r2SCAN meta-GGA run on TiCrGe in P4/nmm finished: maximum on-site magnetic moment = 2.84 μ_B, μ0M = 0.00 T, modulus of the electron spin polarization P(EF) = 0.00 %, magnetic energy difference ΔE = E_other − EFM (lowest-energy other order) = -459 meV per magnetic atom